crystal, space group, method, calculated smallest valence-to-conduction band gap at the same k-point [eV]
Ba2CaMoO6, #12, HISS, 4.333